At the DFT-r2SCAN level, Cu2ZnSnS3Se [P1] (+1% uniaxial strain along [010]) shows a longest distance from Sn to its first shell of neighbours of 2.547 Å and a mean transverse strain of -0.382 %. At the DFT-HSE06 level, BaAg$_{2}$SnS$_{4}$ [I222, no. 23] shows a longest distance from Sn to its first shell of neighbours of 2.397 Å.